* non-crystalline In–Ga–Zn oxide with [In]:[Ga]:[Zn] = 2:3:1, In atom (bonded to 6 O at 2.12 to 2.26 Å), quenched, defect-free, sample ID 2: LAK on r²SCAN geometries (remark: such values missed their lab check, which had only other elements; a learned potential made the glass) ¹¹⁵In C_Q 120 MHz
* non-crystalline In–Ga–Zn oxide with [In]:[Ga]:[Zn] = 3:1:2, In atom (bonded to 5 O at 2.09 to 2.24 Å), quenched, defect-free, sample ID 2: LAK on r²SCAN geometries (remark: such values missed their lab check, which had only other elements; a learned potential made the glass) ¹¹⁵In C_Q 188 MHz
* amorphous InGaZnO4, In atom (bonded to 5 O; 3.99 Å from the defect) at an O vacancy (charge +2; the missing O was bonded to 2 In, 1 Ga and 1 Zn; nearest metals In at 2.3 Å, Zn at 2.4 Å, In at 2.5 Å, Ga at 2.8 Å and Zn at 3.3 Å): r2SCAN meta-GGA (remark: such values missed their lab check, which had only other elements; a learned potential made the glass) ¹¹⁵In C_Q -164 MHz, EFG asymmetry parameter η 0.89
* amorphous ternary oxide containing indium and gallium in a mole ratio of 2 to 1, In atom (bonded to 5 O; to 6 O without the defect; 2.82 Å from the defect) at interstitial H (charge +1; as a hydroxyl; nearest metals Ga at 2.5 Å, Ga at 2.6 Å, Ga at 2.6 Å, In at 2.8 Å and In at 2.9 Å): LAK on r²SCAN geometries (remark: such values missed their lab check, which had only other elements; a learned potential made the glass) ¹¹⁵In C_Q 265 MHz
* non-crystalline In–Ga–Zn oxide with [In]:[Ga]:[Zn] = 2:2:1, In atom (bonded to 6 O; 2.75 Å from the defect) at interstitial H (charge +1; as a hydroxyl; nearest metals In at 2.5 Å, In at 2.7 Å, In at 2.7 Å, In at 2.7 Å and Zn at 2.7 Å): HSE06 on r²SCAN geometries (remark: such values missed their lab check, which had only other elements; a learned potential made the glass; includes a lasting rearrangement of the glass) ¹¹⁵In C_Q -236 MHz
* non-crystalline In–Ga–Zn oxide with [In]:[Ga]:[Zn] = 4:1:1, In atom (bonded to 5 O; 3.20 Å from the defect) at interstitial H (charge +1; as a hydroxyl; nearest metals In at 2.6 Å, In at 2.6 Å, In at 2.7 Å, In at 3.2 Å and In at 3.5 Å): r2SCAN meta-GGA (remark: such values missed their lab check, which had only other elements; a learned potential made the glass; the structure isn't a minimum in HSE06) ¹¹⁵In C_Q 273 MHz, EFG asymmetry parameter η 0.54
* non-crystalline In–Ga–Zn oxide with [In]:[Ga]:[Zn] = 3:1:1, In atom (bonded to 7 O; 3.96 Å from the defect) at an O vacancy holding two H (charge 0; as two H on metals; the missing O was bonded to 2 In and 2 Zn; nearest metals Zn at 1.9 Å, In at 2.2 Å, Zn at 2.5 Å, In at 2.5 Å and Zn at 3.0 Å): HSE06 on r²SCAN geometries (remark: such values missed their lab check, which had only other elements; a learned potential made the glass; the sign means little, as η is near 1) ¹¹⁵In C_Q 155 MHz
* non-crystalline In–Ga–Zn oxide with [In]:[Ga]:[Zn] = 5:1:6, In atom (bonded to 6 O; 2.70 Å from the defect) at interstitial H (charge -1; as a hydroxyl; nearest metals In at 2.6 Å, In at 2.7 Å, In at 2.7 Å, Zn at 2.8 Å and Ga at 2.9 Å): r2SCAN meta-GGA (remark: such values missed their lab check, which had only other elements; a learned potential made the glass; metals trap two of the electrons, and in HSE06 such forms are almost never as stable as charge +1; includes a lasting rearrangement of the glass) ¹¹⁵In C_Q 157 MHz, EFG asymmetry parameter η 0.77
* amorphous In-Ga-Zn oxide (In:Ga:Zn = 10:1:1), In atom (bonded to 5 O at 2.11 to 2.21 Å), defect-free, quenched sample 4: r2SCAN meta-GGA (remark: such values missed their lab check, which had only other elements; a learned potential made the glass; the sign means little, as η is near 1) ¹¹⁵In C_Q -247 MHz, EFG asymmetry parameter η 0.99
* amorphous ternary oxide containing indium and zinc in a mole ratio of 1 to 2, In atom (bonded to 6 O at 2.10 to 2.26 Å), quenched, defect-free, sample ID 1: LAK on r²SCAN geometries (remark: such values missed their lab check, which had only other elements; a learned potential made the glass) ¹¹⁵In C_Q -149 MHz
* amorphous ternary oxide containing indium and gallium in a mole ratio of 3 to 1, In atom (bonded to 5 O and 1 H; to 6 O without the defect; 1.98 Å from the defect) at an O vacancy holding two H (charge 0; as two H on metals; the missing O was bonded to 1 In and 2 Ga; nearest metals Ga at 1.8 Å, In at 2.2 Å, Ga at 2.5 Å, Ga at 2.9 Å and Ga at 3.5 Å): LAK on r²SCAN geometries (remark: such values missed their lab check, which had only other elements; a learned potential made the glass) ¹¹⁵In C_Q 113 MHz
* amorphous ternary oxide containing indium and zinc in a mole ratio of 1 to 3, In atom (bonded to 5 O and 1 H; to 6 O without the defect; 1.95 Å from the defect) at an O vacancy holding one H (charge +1; as H on metal; the missing O was bonded to 2 In and 1 Zn; nearest metals Zn at 1.8 Å, In at 2.1 Å, Zn at 2.7 Å, In at 2.7 Å and Zn at 2.9 Å): HSE06 on r²SCAN geometries (remark: such values missed their lab check, which had only other elements; a learned potential made the glass; includes a lasting rearrangement of the glass) ¹¹⁵In C_Q 68 MHz
* amorphous ternary oxide containing indium and gallium in a mole ratio of 1 to 1, In atom (bonded to 6 O; 3.54 Å from the defect) at an O vacancy holding one H (charge -1; as H on metal; the missing O was bonded to 3 In and 1 Ga; nearest metals In at 2.0 Å, Ga at 2.1 Å, In at 2.2 Å, In at 2.4 Å and Ga at 3.2 Å): LAK on r²SCAN geometries (remark: such values missed their lab check, which had only other elements; a learned potential made the glass; it may ionize in a larger cell; metals trap two of the electrons, and in HSE06 such forms are almost never as stable as charge +1) ¹¹⁵In C_Q 173 MHz
* amorphous In2O3, In atom (bonded to 5 O; 2.54 Å from the defect) at an O vacancy (charge +2; the missing O was bonded to 3 In; nearest metals In at 2.1 Å, In at 2.5 Å, In at 3.3 Å, In at 3.4 Å and In at 3.5 Å): LAK on r²SCAN geometries (remark: such values missed their lab check, which had only other elements; a learned potential made the glass; includes a lasting rearrangement of the glass) ¹¹⁵In C_Q 345 MHz
* amorphous In-Ga-Zn oxide (In:Ga:Zn = 2:1:1), In atom (bonded to 5 O; 2.94 Å from the defect) at an O vacancy holding two H (charge +2; as one H on metal and a hydroxyl; the missing O was bonded to 2 Ga and 1 Zn; nearest metals Ga at 1.8 Å, Ga at 1.9 Å, Zn at 2.1 Å, Ga at 2.5 Å and Ga at 3.7 Å): LAK on r²SCAN geometries (remark: such values missed their lab check, which had only other elements; a learned potential made the glass) ¹¹⁵In C_Q 202 MHz
* non-crystalline In–Ga–Zn oxide with [In]:[Ga]:[Zn] = 2:1:2, In atom (bonded to 5 O; 3.98 Å from the defect) at an O vacancy (charge 0; the missing O was bonded to 1 In, 1 Ga and 2 Zn; nearest metals Zn at 1.5 Å, Ga at 1.7 Å, In at 1.9 Å, Zn at 2.6 Å and Zn at 3.6 Å): r2SCAN meta-GGA (remark: such values missed their lab check, which had only other elements; a learned potential made the glass) ¹¹⁵In C_Q 275 MHz, EFG asymmetry parameter η 0.39
* non-crystalline In–Ga–Zn oxide with [In]:[Ga]:[Zn] = 5:1:3, In atom (bonded to 5 O; 3.90 Å from the defect) at interstitial H (charge -1; as a hydroxyl; nearest metals Zn at 2.6 Å, In at 2.6 Å, Zn at 3.0 Å, In at 3.0 Å and In at 3.2 Å): LAK on r²SCAN geometries (remark: such values missed their lab check, which had only other elements; a learned potential made the glass; it may ionize in a larger cell; metals trap two of the electrons, and in HSE06 such forms are almost never as stable as charge +1; includes a lasting rearrangement of the glass) ¹¹⁵In C_Q 248 MHz
* amorphous ternary oxide containing indium and zinc in a mole ratio of 5 to 1, In atom (bonded to 6 O; 3.70 Å from the defect) at interstitial H (charge +1; as a hydroxyl; nearest metals In at 2.5 Å, In at 2.6 Å, In at 2.7 Å, In at 2.9 Å and In at 3.0 Å): LAK on r²SCAN geometries (remark: such values missed their lab check, which had only other elements; a learned potential made the glass) ¹¹⁵In C_Q 211 MHz
* amorphous In-Ga-Zn oxide (In:Ga:Zn = 4:2:3), In atom (neighbours O at 2.06, 2.06 and 2.11 Å; H at 1.73 Å; nearest metal Zn at 3.17 Å; 1.73 Å from the defect) at an O vacancy holding two H (charge 0; as two H on metals; the missing O was bonded to 4 In; nearest metals In at 2.1 Å, In at 2.2 Å, In at 2.6 Å, In at 2.6 Å and In at 3.3 Å): LAK on r²SCAN geometries (remark: such values missed their lab check, which had only other elements; a learned potential made the glass; the sign means little, as η is near 1) ¹¹⁵In C_Q 300 MHz, EFG asymmetry parameter η 0.92
* non-crystalline In–Ga–Zn oxide with [In]:[Ga]:[Zn] = 1:3:6, In atom (bonded to 5 O; 3.98 Å from the defect) at an O vacancy (charge 0; the missing O was bonded to 4 Zn; nearest metals Zn at 1.6 Å, Zn at 1.7 Å, Zn at 1.8 Å, Zn at 1.9 Å and Zn at 2.7 Å): r2SCAN meta-GGA (remark: such values missed their lab check, which had only other elements; a learned potential made the glass; the sign means little, as η is near 1) ¹¹⁵In C_Q -256 MHz, EFG asymmetry parameter η 0.99
* amorphous ternary oxide containing indium and zinc in a mole ratio of 1 to 1, In atom (bonded to 6 O; to 5 O without the defect; 2.55 Å from the defect) at interstitial H (charge -1; as a hydroxyl; nearest metals Zn at 2.2 Å, Zn at 2.4 Å, In at 2.6 Å, In at 2.6 Å and In at 2.7 Å): HSE06 on r²SCAN geometries (remark: such values missed their lab check, which had only other elements; a learned potential made the glass; metals trap two of the electrons, and in HSE06 such forms are almost never as stable as charge +1; includes a lasting rearrangement of the glass; the sign means little, as η is near 1) ¹¹⁵In C_Q 134 MHz
* amorphous ternary oxide containing indium and gallium in a mole ratio of 1 to 2, In atom (with a share of the trapped electrons; neighbours O at 2.02, 2.08 and 2.51 Å; nearest metal In at 2.72 Å; 2.62 Å from the defect) at an O vacancy holding one H (charge -1; as H on metal; the missing O was bonded to 2 In and 2 Ga; nearest metals Ga at 1.9 Å, Ga at 2.4 Å, In at 2.5 Å, In at 2.6 Å and In at 2.7 Å): LAK on r²SCAN geometries (remark: such values missed their lab check, which had only other elements; a learned potential made the glass; metals trap two of the electrons, and in HSE06 such forms are almost never as stable as charge +1) ¹¹⁵In C_Q 491 MHz, EFG asymmetry parameter η 0.60